Simulation summary

Mn3Fe2 [R-3m, No. 166] | r2SCAN (remark: the magnetic order is undecided) | highest magnetic moment on any atom: 3.60 μ_B | μ_0M_s: 0.00 T | magnitude of the spin polarization at the Fermi level: 0.00 % | FM stabilisation energy against the most favourable competing order: -49 meV per magnetic atom
Ag2InGaSe4 [I-4] | r2SCAN | elastic shear modulus: 15 GPa | Young's modulus of elasticity: 42 GPa
ErSb24As7S48 [Cm, No. 8] | r2SCAN+rVV10 | K_0: 27 GPa
HfZr3N2 [P-3m1], neutral N vacancy, N-rich | r2SCAN | formation energy: 4.07 eV
(NH4)7SbH4(TeBr6)4 [P-43m, No. 215] | HSE06+D3 | E_form: -0.48 eV/atom
CuIn2AsS2 [I-4m2, No. 119] | r2SCAN+rVV10 | E_form: -0.51 eV/atom
Ba2Mg(BO3)2 [R-3m, No. 166] | r2SCAN | E_form: -3.02 eV/atom
smithsonite (zinc carbonate) [R-3c, No. 167] | r2SCAN | E_form: -1.57 eV/atom; vs lab value: formation enthalpy -192.9 kcal/mol, or -1.673 eV/atom (298 K)
As4Se2S [R-3m, No. 166] | r2SCAN+D4 | calculated bandgap energy: 0.00 eV
AgW2SbO8 [C2/m, No. 12] | r2SCAN+rVV10 | E_form: -1.88 eV/atom
Sc2Co12P7 [P-6, No. 174], (12-31) surface plane | r2SCAN | molecular NH3 adsorption energy (DFT, r2SCAN): -1.18 eV
CaYPd6 [P4/mmm] | r2SCAN | K_0: 120 GPa
carbon disulfide (CS2) [Cmce, No. 64], (110) surface plane | r2SCAN+rVV10 | γ_surf: 0.11 J/m2
Rh3Al5 [Cmmm, No. 65] | r2SCAN | transport spin polarisation P_t (negative for minority spin): 0.00 % | ħω_p (minimum over directions): 3.95 eV | ω_p (maximum over directions): 5.38 eV | ρλ: 14.4 10⁻¹⁶ Ω m² | (ρλ)_min (best transport axis): 11.2 10⁻¹⁶ Ω m² | resistivity × electron MFP, worst axis: 18.4 10⁻¹⁶ Ω m²
YWN2 [Pnma], neutral W vacancy | r2SCAN | change in net magnetic moment per vacancy: 0.00 μ_B
Ba2Ge2Se5 [Pnma] | r2SCAN | elastic shear modulus: 15 GPa | Young's modulus of elasticity: 38 GPa
ZnSn(BO3)2 [R-3, No. 148] | derived from HSE06, and from the study of self-trapping (r2SCAN+rVV10, with the carrier's self-interaction removed), with any spin-orbit correction | calculated separation of the self-trapped hole level from the CBM (any SOC correction included in the gap): 3.80 eV
Mg5Rh2 [P63/mmc, No. 194] | r2SCAN | E_form: -0.37 eV/atom
AsTe [Fm-3m, No. 225] | a learned potential, on slabs that it relaxed and DFT didn't | average surface energy of the equilibrium crystal shape from slabs relaxed with a machine-learned potential rather than DFT: 0.378 J/m2 | percentage area of the dominant form in the equilibrium habit, from slabs optimised with a machine-learned interatomic potential and not DFT: 69 % | flatness of the Wulff construction from slabs optimized with a machine-learned interatomic potential and not with DFT: 1 | elongation of the Wulff polyhedron based on surface slabs relaxed by a machine-learned force field instead of DFT: 1 | Wulff particle sphericity Ψ (surface slabs relaxed by a machine-learning force field, not DFT): 0.96
Ag2HgGeS4 [Pna21] | r2SCAN | elastic shear modulus: 15 GPa | Young's modulus of elasticity: 42 GPa
MgAg6Zn6 [Immm], (013) surface | r2SCAN | work function: 4.23 eV
Cd2TeS [P3m1], (11-20) surface | r2SCAN+rVV10 | γ_surf: 0.31 J/m2
Ca2CoMoO6 [P21/c] | r2SCAN+U (on a learned potential's structures, which DFT didn't relax again where its forces were small, with any size correction from that potential's own relaxations) | interstitial Cu migration barrier along the lowest-energy path: 0.491 eV
CuGeAsS [R3m, No. 160] | r2SCAN+rVV10 | elastic shear modulus: 40 GPa | Young's modulus of elasticity: 102 GPa